{"compound": "C₆H₆CaCl₂N₂O", "space_group": "Pc", "method": "r²SCAN", "remark": "signs depend on the cell's orientation", "second harmonic generation (SHG) coefficient d33 [pm/V]": 1.38, "second harmonic generation (SHG) coefficient d13 [pm/V]": -0.39, "second harmonic generation (SHG) coefficient d12 [pm/V]": 0.37, "second harmonic generation (SHG) coefficient d32 [pm/V]": -0.28, "second harmonic generation (SHG) coefficient d11 [pm/V]": -0.23, "second harmonic generation (SHG) coefficient d31 [pm/V]": -0.05}
{"compound": "molybdenum(VI) oxide (MoO₃)", "space_group": "Pc", "system": "hole-type charge carriers", "method": "HSE06 with spin–orbit coupling", "absolute Seebeck coefficient S(T = 900 K) at doping level N = 1e+18 cm⁻³ [μV/K]": 866, "absolute Seebeck coefficient S(T = 900 K) at doping level N = 1e+19 cm⁻³ [μV/K]": 668, "absolute Seebeck coefficient S(T = 900 K) at doping level N = 1e+20 cm⁻³ [μV/K]": 470, "absolute Seebeck coefficient S(T = 900 K) at doping level N = 1e+21 cm⁻³ [μV/K]": 272}
{"compound": "Sr₂CuRhO₆", "space_group": "I4/m", "method": "r²SCAN", "average phonon frequency of the Sr atoms [cm^-1]": 129, "average phonon frequency of the Cu atoms [cm^-1]": 199, "average phonon frequency of the Rh atoms [cm^-1]": 251, "average phonon frequency of the O atoms [cm^-1]": 360}
{"compound": "gadolinium sesquichloride (Gd₂Cl₃)", "space_group": "C2/m", "system": "300 K", "method": "r2SCAN+rVV10", "lattice thermal conductivity along the a axis within a single 100 nm grain [W/(m·K)]": 1.4, "intragranular κ_lat along the b axis (grain size 100 nm) [W/(m·K)]": 3.9, "intragrain lattice thermal conductivity along c for a grain size of 100 nm [W/(m·K)]": 1.3}